Computed values

## ordered Ba0.25Sr0.75PtNi (Pmm2, no. 25)
LDA results
remark: doubtful: it includes the strain energy of another functional's geometry
ΔE_mix vs. Imma SrPtNi and Imma BaPtNi: 6.513 meV atom⁻¹